Calculated properties

| Crystal | Space group | System | Theory | Remark | Result |
|---|---|---|---|---|---|
| monoclinic hafnium dioxide | - | nickel in an interstitial position, total spin moment of 1 μB in the +3 charge state and 0 μB in the +2 charge state | HSE06 hybrid DFT | such energies were too low in their lab check | vertical PL energy, conduction band electron captured by the defect at q = +3 4.24 eV |
| ordered Hf0.5Zr0.5O2 | Pc | interstitial oxygen, total spin moment of 1 μB in the +1 charge state and 0 μB in the 0 charge state | HISS | one charge is never the lowest (negative U); such values missed their lab check | vertical PL energy, conduction band electron captured by the defect at q = +1 3.75 eV |